First-principles data

AlGa4TaTi4 (C2/m, no. 12) / PBE / formation energy: -0.39 eV per atom